DFT results

PBEsol (partly with r2SCAN force constants) + T-matrix and Boltzmann transport gives Sr on In's site in ZnInGaO4 in R3m (ordered model, charge -1, no free-carrier scattering, averaged over directions) (remark: the same calculation in r2SCAN missed its lab check on dopants that give free carriers; the defect's scattering is probably a little low; the real, disordered material conducts heat much less well) a lattice thermal conductivity at 300 K (1e17 defects/cm³) of 22.7 W/(m K), a lattice thermal conductivity at 300 K (1e18 defects/cm³) of 22.7 W/(m K), a lattice thermal conductivity at 300 K (1e19 defects/cm³) of 22.6 W/(m K), a lattice thermal conductivity at 300 K (1e20 defects/cm³) of 21.3 W/(m K) and a lattice thermal conductivity at 300 K (1e21 defects/cm³) of 15.8 W/(m K).
HSE06 predicts that molybdenum incorporated on the zinc sublattice in wurtzite zinc oxide in P63mc (charge +3, spin 1/2, about Cs symmetry, nucleus: Zn with 4 O at 1.95 to 2.09 Å, 3.46 Å from the atom with the most spin, mean of 2 alike) (remark: the isotropic part lacks core polarization) has an isotropic ⁶⁷Zn hyperfine coupling a of 8.00 MHz and an axial ⁶⁷Zn hyperfine coupling b (A∥ = a + 2b) of 0.60 MHz.
PBEsol on HSE06 geometries gives rhenium incorporated on the titanium sublattice in tetragonal strontium titanate (charge +1, spin 1, about C1 symmetry, nucleus: Ti with 6 O at 1.90 to 2.00 Å, 3.91 Å from the atom with the most spin) (remark: hardly checked against measurements for such a metal; some of the distortion may be the host's own) an isotropic ⁴⁷Ti hyperfine coupling a of 2.16 MHz and an axial ⁴⁷Ti hyperfine coupling b (A∥ = a + 2b) of -0.32 MHz.
HSE06//r2SCAN+rVV10 gives the removal of one surface atom as CCl2(g) on diamond(100)-(2×1), with one H on each dimer atom, after replacing 4.0 H per nm² by Cl (surface unit cell of 1.01 nm²) (remark: not checked against measurements; an upper bound) a removal energy (at the easiest site found, with any ligands taken from the surface) of 9.57 eV.
transition-state theory with Eckart tunneling on ωB97M-V//ωB97X-D3(BJ) predicts that the gas-phase abstraction Si(CH3)4 + Cl → Si(CH2)(CH3)3 + HCl has a log10 of the reaction probability per collision (100 °C, high-pressure limit) of -0.4, a log10 of the reaction probability per collision (200 °C, high-pressure limit) of -0.6, a log10 of the reaction probability per collision (300 °C, high-pressure limit) of -0.8 and a log10 of the reaction probability per collision (400 °C, high-pressure limit) of -0.9.
r2SCAN+rVV10 predicts that an antiparallel bilayer of CdI2-type ZnBr2 in AbC AcB stacking (sites lettered from the bottom, anions in capitals) (remark: not checked against measurements) has an electrostatic potential step (vacuum above minus below) of 0.8 mV, a mean electrostatic potential at the upper layer's atoms minus the lower's of 1.9 mV and an electron transfer from the lower layer to the upper of -0.09 ×10¹² cm⁻².
HSE06 on r2SCAN geometries gives In-doped wurtzite CdS (P6₃mc) with 6.25% of the Cd sites replaced by In (1.2×10²¹ cm⁻³) (without spin-orbit coupling, r2SCAN+rVV10 cell size and shape kept as before doping, periodically spaced neutral dopants) (remark: not checked against measurements) a shift of the valence band edge on doping (aligned at the host's cores) of -0.051 eV, a spectral weight kept by the valence band edge of 93 %, a share of the valence band edge on In of 0.3 %, a shift of the conduction band edge on doping (aligned at the host's cores) of -0.333 eV, a spectral weight kept by the conduction band edge of 84 % and a share of the conduction band edge on In of 15 %.
HSE06 predicts that Al on Zr's site next to C on O's site in monoclinic ZrO2 in P21/c (charge 0, spin 1/2, on the O site with 3 Zr at a mean 2.09 Å, about C1 symmetry) (remark: this charge is never the stable one) has a net spin on all the Al atoms of 0.01 electrons, a net spin on all the C atoms of 0.73 electrons, a net spin on all the O atoms of 0.21 electrons and a net spin on all the Zr atoms of 0.06 electrons.
RPBE//r2SCAN+rVV10 gives the reaction Zr(tfac)* + 3 F* → Zr vacancy + ZrF3(tfac)(g) (tfac = trifluoroacetylacetonate) at a top Zr atom (originally bonded to 6 F; already out on the surface, 6.4 Å from its lattice site) on fluorinated monoclinic ZrO2(-111), with 18.0 F per nm² (in a rebuilt form of the surface, 1.33 nm² cell) (remark: not checked against measurements; the surface has many rebuilt forms, and lower ones may exist; the surface is metastable, as it has a lower form) a desorption energy of the etch product of 0.52 eV.
harmonic transition-state theory on rev-vdW-DF2 gives dissociation of adsorbed SiH3CH3 into adsorbed CH3 and SiH3 on the Si-terminated (112) surface of tetragonal MoSi2 carrying 8.1 Cl atoms per nm² (1.24 nm² surface supercell) (remark: this method missed its lab check on clean surfaces' barriers; the layer has a lower arrangement that the search missed; the surface itself rearranges; the layer rearranges into a higher form than its reference, and a lower one may exist; may include a further rebuilding of the surface) a log10 of the reaction probability per collision from the gas (300 °C, if the layer doesn't block it) of -24.2.
harmonic transition-state theory on optB88-vdW//rev-vdW-DF2 predicts that C2 dissociation (C2* → 2 C*) on the mixed Al/Ru termination of RuAl(110) (remark: the same calculation in rev-vdW-DF2 missed its lab check on barriers) has a log10 of the forward rate constant in s⁻¹ (200 °C) of 0.5, a log10 of the forward rate constant in s⁻¹ (300 °C) of 2.7, a log10 of the forward rate constant in s⁻¹ (400 °C) of 4.2 and a log10 of the backward rate constant in s⁻¹ (300 °C, per site at unit coverages) of -4.1.
optB86b-vdW on r2SCAN geometries predicts that vacancy-mediated migration of titanium in purple plague in Fm-3m (replacing aluminum, with an aluminum-site vacancy as its partner) (remark: the same calculation in r2SCAN missed its lab check) has an activation energy of diffusion at a fixed vacancy concentration of 0.96 eV.
DD-PBE0 on HSE06 geometries predicts that the silicon-silicon pair (Si_{Hf}–Si_{Hf}) in monoclinic hafnium oxide in P21/c (-1 charge state, S = 1/2, symmetry close to C1) (remark: this charge is never the stable one) has a net spin on all the Hf atoms of 0.03 electrons, a net spin on all the O atoms of 0.36 electrons and a net spin on all the Si atoms of 0.61 electrons.
r2SCAN + transition-state theory predicts that a-InGaZnO (In:Ga:Zn = 1:3:2) with one O atom replaced by Cl (average over sites) (remark: a learned potential made the glass; not checked against measurements; a lower hop is often missed; one hop doesn't show how mobile it is) has a log10 of the lowest-barrier hop's rate per second (charge +1, Cl moves to another place, at 100 °C) of -5.4, a log10 of the lowest-barrier hop's rate per second (charge +1, Cl moves to another place, at 250 °C) of -0.1 and a log10 of the lowest-barrier hop's rate per second (charge +1, Cl moves to another place, at 400 °C) of 2.8.
r2SCAN molecular dynamics gives the recoil ejection of F from the surface of α-cristobalite SiO2(101) with 4.9 single silanols per nm², then modified (added HF: 0.6 per nm²) (kick along the outward normal to the F atom, which has 1 F-Si bond to the surface and lies 1.62 Å below the highest atom, 1.63 nm² cell at 0 K) (remark: not checked against measurements) an outward kinetic energy left to the F once it has escaped (estimated after a recoil of 8.628 eV) of 0.34 eV, an outward kinetic energy left to the F once it has escaped (estimated after a recoil of 8.96 eV) of 0.83 eV and an outward kinetic energy left to the F once it has escaped (estimated after a recoil of 10.31 eV) of 1.96 eV.
r2SCAN gives interstitial H in amorphous In-Ga-Mg oxide (In:Ga:Mg = 1:1:1) (charge -1, as a hydroxyl whose O is bonded to Mg at 1.97 Å, Mg at 2.05 Å, In at 2.12 Å, with the next O 1.68 Å from H) (remark: a learned potential made the glass; this method's wavenumbers just missed their lab check) a harmonic O-H stretch wavenumber of 3003 cm-1, a O-H bond length of 1.003 Å and a Bader charge of H of 0.64 e.